Task: estimate the DFT (PBEsol) result for Eu substituting for Sr (next to 4 Rh and 4 Si) in Sr2Rh2GeSi in P4mm (1 in 8).
Answer: lattice parameter a 4.094 angstrom, cell length c 8.284 angstrom, average nearest-neighbor distance at the 8-coordinate dopant site 3.162 angstrom and lattice volume change on a per-atom basis -1.949 %